We ran revTPSS on ordered Mo0.5W0.5O2 (space group Cmmm) and found that its density of states within about 0.2 eV of the Fermi level is 0.281 states/eV per atom.
We ran DFT-PBE on Pt6ZnSn (space group P4/mmm) (+1.2% strain applied along the [001] axis) and found that its density of states within about 0.2 eV of the Fermi level is 0.728 states/eV per atom, its energy relative to the unstrained cell is 1.107 meV/atom and its uniaxial stress, positive in tension is 1.871 GPa.
We ran DFT-PBEsol on Pt3PdGeSi3 (space group Pm) (-0.5% (010) biaxial strain) and found that its density of states within about 0.2 eV of the Fermi level is 0.234 states/eV per atom, its energy relative to the unstrained cell is 0.535 meV/atom and its mean in-plane stress, positive in tension is -1.090 GPa.
We ran DFT-PBEsol on L12 Pt3Al (+1.5% strain applied along the [110] axis) and found that its density of states within about 0.2 eV of the Fermi level is 0.658 states/eV per atom, its mean Fermi velocity is 3.855 10⁵ m/s, its energy relative to the unstrained cell is 2.636 meV/atom and its uniaxial stress, positive in tension is 4.069 GPa.
When ordered NiGe0.5Si0.5 (space group Pmc2_1) (+1.5% shear deformation between [001] and [010]) is calculated with DFT (LDA), the density of states within about 0.2 eV of the Fermi level is 0.269 states/eV per atom, the energy relative to the unstrained cell is 1.193 meV/atom and the shear stress is 2.067 GPa.
When Hg2SbCl (space group R3m) is calculated with DFT-PBE, the density of states within about 0.2 eV of the Fermi level is 0.189 states/eV per atom and the mean Fermi velocity is 3.359 10⁵ m/s.
When Na3Bi2 (space group C2/c) (+2.4% axial strain along [100] at fixed cross-section) is calculated with DFT-PBEsol (remark: doubtful), the density of states within about 0.2 eV of the Fermi level is 0.311 states/eV per atom.
When Zr2Ta3C5 (space group R-3m) (-1.2% (0001) biaxial strain) is calculated with DFT-PBEsol, the density of states within about 0.2 eV of the Fermi level is 0.272 states/eV per atom, the energy relative to the unstrained cell is 6.485 meV/atom and the mean in-plane stress, positive in tension is -7.466 GPa.
We ran DFT-r2SCAN on ScZn3B (space group Pm-3m) and found that its density of states within about 0.2 eV of the Fermi level is 0.593 states/eV per atom.
When GePbCSn (space group P3m1) is calculated with DFT-PBE, the density of states within about 0.2 eV of the Fermi level is 0.501 states/eV per atom and the mean Fermi velocity is 6.608 10⁵ m/s.
We ran RPBE+D3 on Na2AgSn (space group P6_3/mmc) (lattice parameters set to Na2MgSn values) and found that its density of states within about 0.2 eV of the Fermi level is 0.665 states/eV per atom.
We ran MS2 on MgHg2SnO5 (space group P3m1) and found that its density of states within about 0.2 eV of the Fermi level is 0.416 states/eV per atom.
When ordered TaAs0.5P0.5 (space group Imm2) is calculated with TPSS, the density of states within about 0.2 eV of the Fermi level is 0.135 states/eV per atom.
When SrGaAl2Si (space group P-3m1) (+1% strain applied along the [1-100] axis) is calculated with RPBE, the density of states within about 0.2 eV of the Fermi level is 0.312 states/eV per atom.
When Ti4Si3Ge (space group P2/m) (+2% biaxial strain in the (100) plane, other dimensions held) is calculated with DFT-r2SCAN, the density of states within about 0.2 eV of the Fermi level is 0.503 states/eV per atom, the energy relative to the unstrained cell is 12.13 meV/atom and the mean in-plane stress, positive in tension is 6.363 GPa.
When InTe (space group P6_3/mmc) is calculated with DFT-PBE, the density of states within about 0.2 eV of the Fermi level is 0.361 states/eV per atom, the shear modulus (Hill average) is 21.32 GPa, the Young's modulus (Hill average) is 54.25 GPa, the Poisson's ratio (Hill average) is 0.273, the longitudinal speed of sound in a polycrystal is 3.247 km/s and the transverse speed of sound in a polycrystal is 1.815 km/s.
When MoRh (space group P4/mmm) is calculated with RPBE, the density of states within about 0.2 eV of the Fermi level is 0.557 states/eV per atom and the mean Fermi velocity is 6.848 10⁵ m/s.
When OsNBr (space group P-6m2) is calculated with DFT-PBE, the density of states within about 0.2 eV of the Fermi level is 0.854 states/eV per atom.
We ran DFT-PBE on W6PdZn (space group P4/mmm) and found that its density of states within about 0.2 eV of the Fermi level is 0.599 states/eV per atom.
When Mn2CdZnO4 (space group P4/mmm) is calculated with DFT-PBE (remark: not the ground state), the density of states within about 0.2 eV of the Fermi level is 0.137 states/eV per atom, the spin polarisation near the Fermi level is 78.92 % and the largest spin moment on one atom is 4.472 μB.
When RbCuAlN2 (space group P-4m2) (+1% biaxial strain parallel to (001), zero out-of-plane strain) is calculated with DFT (LDA), the density of states within about 0.2 eV of the Fermi level is 0.379 states/eV per atom, the spin polarisation near the Fermi level is 35.41 % and the largest spin moment on one atom is 0.306 μB.
When MnRuO3 (space group R3c) (+2% biaxial strain parallel to (0001), zero out-of-plane strain) is calculated with RPBE (remark: doubtful), the density of states within about 0.2 eV of the Fermi level is 0.431 states/eV per atom, the spin polarisation near the Fermi level is 98.90 % and the largest spin moment on one atom is 3.697 μB.
When ZrTiSiGe (space group Pm) (at p = 6 GPa) is calculated with DFT-PBEsol, the density of states within about 0.2 eV of the Fermi level is 0.257 states/eV per atom.
We ran DFT-r2SCAN on Ni6GaSi (space group P4/mmm) and found that its density of states within about 0.2 eV of the Fermi level is 0.894 states/eV per atom.
When VNbS4 (space group Cmmm) is calculated with DFT (LDA), the density of states within about 0.2 eV of the Fermi level is 0.639 states/eV per atom.
We ran rev-vdW-DF2 on a two-dimensional structure of ordered NbSe1.5Te0.5 and found that its density of states within about 0.2 eV of the Fermi level is 0.893 states/eV per atom.
We ran DFT-PBE on Ag6InSn (space group P4/mmm) (remark: doubtful) and found that its density of states within about 0.2 eV of the Fermi level is 0.345 states/eV per atom.
When A15 Ti3Ir (-2% (111) biaxial strain) is calculated with DFT-PBE, the density of states within about 0.2 eV of the Fermi level is 1.261 states/eV per atom, the energy relative to the unstrained cell is 2.512 meV/atom and the mean in-plane stress, positive in tension is -2.924 GPa.
When ZrTi2Si2Ge (space group Cmmm) is calculated with DFT (LDA), the density of states within about 0.2 eV of the Fermi level is 0.580 states/eV per atom.
When Bi3Se4 (space group R-3m) (+0.8% strain applied along the [11-20] axis) is calculated with revPBE+D3(BJ), the density of states within about 0.2 eV of the Fermi level is 0.399 states/eV per atom.
When a two-dimensional structure of ordered ReS1.5Se0.5 (lattice parameters set to W2S3Se values) is calculated with rSCAN, the density of states within about 0.2 eV of the Fermi level is 0.344 states/eV per atom.
When AuBiS2 (space group P3m1) is calculated with DFT-r2SCAN, the density of states within about 0.2 eV of the Fermi level is 0.245 states/eV per atom and the mean Fermi velocity is 4.987 10⁵ m/s.